Computed values

At the HSE06 ΔSCF on r²SCAN geometries level, a Zn atom (with a share of the trapped electrons; neighbours O at 1.96, 2.02 and 2.03 Å; nearest metal Zn at 2.51 Å; 2.81 Å from the defect) at interstitial H (charge -1; as a hydroxyl; nearest metals Zn at 2.3 Å, Zn at 2.3 Å, Zn at 2.6 Å, Zn at 2.7 Å and In at 2.8 Å) in a-InGaZnO (In:Ga:Zn = 1:3:6) (remark: not checked against measurements; a learned potential made the glass; metals trap two of the electrons, and in HSE06 such forms are almost never as stable as charge +1; without the cell's charged background, about 0.2 eV higher per unit of positive charge) shows a Zn 2p core-level binding energy shift relative to the Zn average in the defect-free film of -0.01 eV.

According to LAK ΔSCF on r²SCAN geometries, a Zn atom (with a share of the trapped electrons; neighbours O at 1.94, 1.96 and 2.25 Å; nearest metal Zn at 2.42 Å; 1.64 Å from the defect) at an O vacancy (charge 0; the missing O was bonded to 2 Ga and 2 Zn; nearest metals Zn at 1.6 Å, Zn at 1.6 Å, Ga at 1.9 Å, Ga at 2.5 Å and Ga at 3.5 Å) in Ga-Zn-O in the amorphous phase (Ga:Zn at. ratio 2:1) (remark: not checked against measurements; a learned potential made the glass) has a Zn 2p core-level binding energy shift relative to the Zn average in the defect-free film of 0.30 eV.

At the HSE06 ΔSCF on r²SCAN geometries level, a Zn atom (neighbours O at 1.81, 1.86 and 2.01 Å; nearest metal In at 2.82 Å; 2.73 Å from the defect) at an O vacancy (charge +2; the missing O was bonded to 1 Ga and 2 Zn; nearest metals Zn at 2.0 Å, Ga at 2.4 Å, Zn at 2.7 Å, Zn at 2.8 Å and Ga at 3.3 Å) in a-InGaZnO (In:Ga:Zn = 2:1:3) (remark: not checked against measurements; a learned potential made the glass; includes a lasting rearrangement of the glass; without the cell's charged background, about 0.2 eV higher per unit of positive charge) shows a Zn 2p core-level binding energy shift relative to the Zn average in the defect-free film of 0.51 eV.

At the LAK ΔSCF on r²SCAN geometries level, a Zn atom (neighbours O at 1.94, 1.98, 1.98 and 2.01 Å; nearest metal In at 2.95 Å) in amorphous In-Zn oxide (In:Zn = 2:1) (defect-free, quenched sample 6) (remark: not checked against measurements; a learned potential made the glass) shows a Zn 2p core-level binding energy shift relative to the Zn average in the defect-free film of 0.06 eV.

At the LAK ΔSCF on r²SCAN geometries level, a Zn atom (neighbours O at 1.94, 1.98 and 1.99 Å; H at 1.64 Å; nearest metal Zn at 2.80 Å; 1.64 Å from the defect) at an O vacancy holding one H (charge -1; as H on metal; the missing O was bonded to 1 In and 3 Zn; nearest metals Zn at 1.9 Å, Zn at 2.0 Å, Zn at 2.1 Å, In at 2.2 Å and Zn at 3.1 Å) in In-Zn-O in the amorphous phase (In:Zn at. ratio 1:3) (remark: not checked against measurements; a learned potential made the glass; it may ionize in a larger cell; metals trap two of the electrons, and in HSE06 such forms are almost never as stable as charge +1; without the cell's charged background, about 0.2 eV higher per unit of positive charge) shows a Zn 2p core-level binding energy shift relative to the Zn average in the defect-free film of 0.00 eV.

According to HSE06 ΔSCF on r²SCAN geometries, a Zn atom (with a share of the trapped electrons; neighbours O at 1.97, 2.01 and 2.43 Å; nearest metal Zn at 2.43 Å; 1.48 Å from the defect) at an O vacancy (charge 0; the missing O was bonded to 1 In and 3 Zn; nearest metals Zn at 1.5 Å, Zn at 1.7 Å, Zn at 1.8 Å, In at 2.8 Å and In at 2.9 Å) in In-Zn-O in the amorphous phase (In:Zn at. ratio 1:2) (remark: not checked against measurements; a learned potential made the glass) has a Zn 2p core-level binding energy shift relative to the Zn average in the defect-free film of 0.62 eV.

According to HSE06 ΔSCF on r²SCAN geometries, a Zn atom (neighbours O at 1.89, 1.92 and 1.97 Å; nearest metal Zn at 2.82 Å; 2.06 Å from the defect) at an O vacancy (charge +2; the missing O was bonded to 4 Zn; nearest metals Zn at 2.1 Å, Zn at 2.4 Å, Zn at 2.6 Å, Zn at 3.0 Å and Ga at 3.2 Å) in Ga-Zn-O in the amorphous phase (Ga:Zn at. ratio 1:5) (remark: not checked against measurements; a learned potential made the glass; includes a lasting rearrangement of the glass; without the cell's charged background, about 0.2 eV higher per unit of positive charge) has a Zn 2p core-level binding energy shift relative to the Zn average in the defect-free film of 1.03 eV.

According to HSE06 ΔSCF on r²SCAN geometries, a Zn atom (neighbours O at 1.93, 1.94 and 2.02 Å; H at 1.71 Å; nearest metal Zn at 2.73 Å; 1.71 Å from the defect) at an O vacancy holding one H (charge +1; as H on metal; the missing O was bonded to 4 Zn; nearest metals Zn at 1.9 Å, Zn at 2.0 Å, Zn at 2.1 Å, Zn at 2.1 Å and Zn at 3.5 Å) in In-Zn-O in the amorphous phase (In:Zn at. ratio 1:5) (remark: not checked against measurements; a learned potential made the glass; without the cell's charged background, about 0.2 eV higher per unit of positive charge) has a Zn 2p core-level binding energy shift relative to the Zn average in the defect-free film of 0.22 eV.